elementary step TiBr* + H* ⟶ Ti* + HBr* on N/Ti-terminated TiN(100) by rev-vdW-DF2 (remark: this method missed its lab check; freeing the products takes more than this barrier; no saddle, and the path may rise further; a reactant or product has no intact minimum) -> energy of the proposed path's top above the separately adsorbed reactants 2.03 eV
surface reaction Al(CH3)2(ads) + RuOF4(ads) → Al(CH3)2F(ads) + RuOF3(ads) on Ru(0001) by rev-vdW-DF2 (remark: this method missed its lab check; no saddle, as the path falls straight to the products; a reactant or product has no intact minimum; further bonds break past the saddle; the top lies below the separated reactants or products) -> energy of the proposed path's top above the separately adsorbed reactants -0.12 eV
the reaction HCl* + O* → OH* + Cl* on Mo(110) by optB88-vdW//rev-vdW-DF2 (remark: the same calculation in rev-vdW-DF2 missed its lab check; no saddle, as the path falls straight to the products; the top lies below the separated reactants or products) -> energy of the proposed path's top above the separately adsorbed reactants -0.06 eV
the reaction ZnCl* + H* → Zn* + HCl* on W(110) by RPBE//rev-vdW-DF2 (remark: no saddle was found on the path; the top lies below the separated reactants or products) -> energy of the proposed path's top above the separately adsorbed reactants 1.67 eV
the reaction CuI* + BH2* → Cu* + BH2I* on Cu(111) by RPBE//rev-vdW-DF2 (remark: no saddle was found on the path; a reactant or product has no intact minimum) -> energy of the proposed path's top above the separately adsorbed reactants 0.30 eV
reaction of IrH* with H* to form Ir* and H2* on Si-terminated IrSi(011) (cell with b < a < c) by optB88-vdW//rev-vdW-DF2 (remark: the same calculation in rev-vdW-DF2 missed its lab check; a stray imaginary mode, so a lower structure may lie near; a lower minimum lies just before the saddle; no saddle was found on the path) -> energy of the proposed path's top above the separately adsorbed reactants 0.77 eV
reaction of adsorbed hfac with adsorbed CH3OH to give adsorbed Hhfac and adsorbed CH3O on Rh(111), Hhfac: hexafluoroacetylacetone (enol), hfac: hexafluoroacetylacetonate by rev-vdW-DF2 (remark: this method missed its lab check; a lower minimum lies just before the saddle; no saddle was found on the path) -> energy of the proposed path's top above the separately adsorbed reactants 0.11 eV
the reaction TaI2* + H* → TaI* + HI* on N-terminated ε-TaN(10-11) by rev-vdW-DF2 (remark: this method missed its lab check; no saddle, and the path may rise further) -> energy of the proposed path's top above the separately adsorbed reactants 3.02 eV
reaction H2O* + O* → 2 OH* on Mo/N-terminated β-Mo2N(001) by RPBE//rev-vdW-DF2 (remark: no saddle, as the path falls straight to the products; the top lies below the separated reactants or products) -> energy of the proposed path's top above the separately adsorbed reactants -0.27 eV
reaction acac* + HI* → Hacac* + I* on Co(0001), Hacac: acetylacetone (enol), acac: acetylacetonate by RPBE//rev-vdW-DF2 (remark: no saddle, as the path falls straight to the products) -> energy of the proposed path's top above the separately adsorbed reactants 0.27 eV
TiI2_ad + H_ad → TiI_ad + HI_ad on TiSi(210) (Si-terminated, b < c < a) by rev-vdW-DF2 (remark: this method missed its lab check; no saddle, and the path may rise further) -> energy of the proposed path's top above the separately adsorbed reactants 2.31 eV
reaction ScBr2* + H* → ScBr* + HBr* on the Al/Sc-terminated Al3Sc(111) surface by RPBE//rev-vdW-DF2 (remark: no saddle was found on the path) -> energy of the proposed path's top above the separately adsorbed reactants 2.60 eV
surface reaction IrCl(CO)3(ads) + AlH3(ads) → Ir(CO)3(ads) + AlH3Cl(ads) on Ir(111) by rev-vdW-DF2 (remark: this method missed its lab check; a bond is so stretched that an adsorbate may be little more than its pieces; the barrier may be far too high, as the path may not begin at the reactant's lowest pose; no saddle, as the path falls straight to the products) -> energy of the proposed path's top above the separately adsorbed reactants 0.65 eV
reaction of adsorbed H2O with adsorbed O to form 2 adsorbed OH on aluminum-terminated RuAl(100) by r²SCAN+rVV10//rev-vdW-DF2 (remark: the same calculation in rev-vdW-DF2 missed its lab check; no saddle, as the path falls straight to the products; the top lies below the separated reactants or products) -> energy of the proposed path's top above the separately adsorbed reactants -0.03 eV